DFT results

Formula; Symmetry; Case; observed; Functional; Remark; Result
NaCl-type LiH; -; (110)-oriented surface, 18.3 Å thick layer; -; HSE06 hybrid DFT; -; electron affinity χ 1.07 eV
ZrSSe; Imma; (110)-oriented surface, 10.7 Å thick layer; -; RPBE; -; electron affinity χ 4.96 eV
Ti4AlGeC2; P-6m2; neutral Al vacancy, under -1.2% of biaxial strain in the (0001) plane (on the ordered crystal's own axes), 32-atom cell, from the pure elements; -; DFT (PBE); -; E_f 2.99 eV
ZnCdAl4O8; F-43m; -; -; SevenNet-0 (machine-learned potential); -; bulk elastic modulus 182 GPa
ordered CdS0.6Se0.4; R3m; -; -; SevenNet-l3i5 (machine-learned potential); -; mean atomic volume 27.7 Å^3/atom
Sn2GeSeTe2; P3m1; -; -; PET-OMAD-S (machine-learned potential); without LO-TO splitting; highest optical phonon frequency at Γ 152 cm^-1
Na4Au2SbAs; Amm2; -; -; DFT (PBE); -; mean atomic volume 24.9 Å^3/atom
AlBN2; P3m1; neutral vacancy on the nitrogen sublattice (V_N) (next to 1 Al and 3 B), (0001)-oriented, in-plane biaxial strain of -1%, supercell size 36 atoms; -; DFT (PBE); doubtful; calculated largest eigenvalue gap in the neighborhood of the Fermi level 1.730 eV
ordered Mg0.5Cd0.5I2; C2/m; sheet, 1 ML; -; PBE+D3(BJ); -; cleaving energy 0.22 J m⁻²
AlVC2; P63mc; -; -; DFT (PBEsol); -; formation energy from the elements 0.16 eV atom⁻¹
NbSTe; R3m; sheet, 1 ML; -; PBE+D3(BJ); -; "⟨dNN⟩ 2.574 angstrom; thickness d from the bottommost to the topmost atom 3.377 angstrom; lattice constant a 3.478 angstrom"
TiCrC2; R-3m; (11-20) surface, 5.9 Å film; -; optB86b-vdW; doubtful; work function 4.50 eV
GeSi5N8; I-4; -; -; DFT (PBE); -; "lattice constant a 6.536 angstrom; c-axis lattice parameter 6.585 angstrom"
Mo2Ga5; P4/mbm; (100) surface, 4.6 Å film; -; DFT (PBEsol); doubtful: it includes the strain energy of another functional's geometry; specific surface energy 1.55 J m⁻²
MoSiC2; R3m; tantalum-for-molybdenum substitution (Ta_Mo), 25% Ta-doped; -; SCAN; -; density of states N(E) averaged over approximately EF ± 0.4 eV 0.368 states/eV per atom
cubic BaCl2; -; (111)-oriented surface, 12.5 Å thick layer; -; r2SCAN meta-GGA; -; "⟨dNN⟩ 3.163 angstrom; geometric slab thickness excluding atomic radii 10.64 angstrom; minimum nearest-neighbour distance 3.151 angstrom"
InSb; Cmc21; titanium-for-indium substitution (Ti_In), doped with 25% titanium and biaxially strained by +3.6% in the (11-20) plane; -; DFT (PBE); -; "total magnetic moment per cell 1.006 μB; largest local magnetic moment (spin contribution) 0.847 μB"
akimotoite (MgSiO3); R-3; (0001) surface, 4.6 Å film; -; r2SCAN meta-GGA; -; valence band maximum below the vacuum level 4.60 eV
arsenopyrite-type RuSbTe; P21/c; -; band gap = 0.5 eV (thermal gap, from data above 500 K, resistivity vs temperature); HSE06 hybrid DFT; -; calculated Eg (direct) 1.307 eV
ordered Hf0.5Zr0.5S3; Pm; -; -; PET-OMat-S+D3(BJ) (machine-learned potential); -; mean atomic volume 20.0 Å^3/atom
Al2NP; P3m1; (11-20) surface, 7.0 Å film; -; HSE06 hybrid DFT; -; calculated Eg (direct) 2.390 eV
chalcopyrite AgGaS2; I-42d; -; formation enthalpy = -302.8 kJ/mol (298 K, EMF); rev-vdW-DF2; doubtful: it includes the strain energy of another functional's geometry; formation energy from the elements -0.58 eV atom⁻¹
MgPb2S2Se; C2/m; neutral vacancy on the lead sublattice (V_Pb), 30-atom simulation cell, with respect to the elemental phases; -; DFT (PBEsol); doubtful: it includes the strain energy of another functional's geometry; E_f 2.13 eV
face-centered cubic Ru; -; (111)-oriented surface, 8.8 Å thick layer; -; DFT (PBEsol); doubtful: it includes the strain energy of another functional's geometry; specific surface energy 2.83 J m⁻²
cubic BAs; F-43m; (110)-oriented surface, 15.3 Å thick layer; -; r2SCAN meta-GGA; -; electron affinity χ 4.75 eV
Ca4Al6O13; I-43m; N substituting for O (3-fold site), 7.69% N; -; DFT-LDA; -; "total magnetic moment per cell 1 μB; largest local magnetic moment (spin contribution) 0.922 μB"
CoNiSi4; C2/m; (001)-oriented surface, 19.3 Å thick layer; -; r2SCAN meta-GGA; -; density of states N(E) averaged over approximately EF ± 0.2 eV 0.269 states/eV per atom
RuSeTe; Pmn21; (100)-oriented surface, 5.9 Å thick layer; -; DFT (PBE); -; work function 4.76 eV
ordered W0.5Mo0.5Si2; Cmmm; neutral vacancy on the silicon sublattice (V_Si) (next to 2 Mo, 5 Si and 3 W), cell size N_atoms = 36; -; r2SCAN meta-GGA; -; "average nearest-neighbor outward relaxation at the defect site -0.023 angstrom; maximum change in position of a host atom 0.143 angstrom"
AlSb; F-43m; (110)-oriented surface, 6.6 Å thick layer; -; MS2; doubtful: it includes the strain energy of another functional's geometry; specific surface energy 0.72 J m⁻²
CdSnI4; C2/m; -; -; DFT-LDA; -; mean atomic volume 36.3 Å^3/atom
HfNiSi; -; (110) film, roughly 10 angstroms thick, using the ordered phase's crystallographic axes, outermost hafnium atoms replaced by scandium; -; DFT (PBE); -; density of states N(E) averaged over approximately EF ± 0.2 eV 0.567 states/eV per atom